HfSeTe, two-dimensional (2D) nanosheet by DFT (PBE) -> electron work function 4.73 eV